compound & space group & case & functional & remark & E$_b$(solute–vacancy), with E$_b$ > 0 for attraction [eV] \\
\hline
niobium diboride & P6/mmm, #191 & vacancy-mediated migration of Zr, on Nb's site, paired with a vacancy of Nb & optB86b-vdW on r2SCAN geometries & not checked against measurements & 0.02 \\
rhodium silicide & Pnma, #62 & vacancy-mediated migration of Cr, on Rh's site, paired with a vacancy of Rh, axes b < a < c & RPBE on r2SCAN geometries & not checked against measurements & 0.14 \\
niobium nitride & P$\bar{6}$m2, #187 & vacancy-mediated migration of Rh, on Nb's site, paired with a vacancy of Nb & PBEsol on r2SCAN geometries & not checked against measurements & 0.92 \\
ScAl & Pm-3m & Bi migration by the vacancy mechanism, starting from Bi on Sc's site and a vacancy of Sc, whose lowest pair has Bi moved to Al's site & PBEsol on r2SCAN geometries & not checked against measurements; may not be converged with the cell's size; the host rearranges differently round the pair and the lone vacancy & 0.63 \\
ruthenium monosilicide & Pm$\bar{3}$m, #221 & vacancy-mediated migration of In, on Si's site, paired with a vacancy of Si & RPBE on r2SCAN geometries & not checked against measurements & 0.17 \\
rhodium aluminide & Pm$\bar{3}$m, #221 & vacancy-mediated migration of Sc, on Al's site, paired with a vacancy of Al & DFT-r2SCAN & not checked against measurements & 0.03 \\